{"formula": "strontium calcium germanide (SrCa₃Ge₂)", "sg": "Pmc2₁, #26", "xc": "HSE06", "unit cell dimension a [Å]": 4.910, "b-axis lattice constant [Å]": 9.118, "c-axis length [Å]": 7.948, "ρ [g/cm^3]": 3.296, "mean nearest-neighbour distance [Å]": 3.078, "average nearest-neighbor distance around Ge (CN = 9) [Å]": 3.267}
{"formula": "scandium germanide (Sc₅Ge₃)", "sg": "Fmmm, #69", "case": "neutral H interstitial defect (Hᵢ), Ge-rich case, periodic cell with 32 atoms", "xc": "SevenNet-l3i5 (machine-learned potential)", "defect formation energy [eV]": -1.40}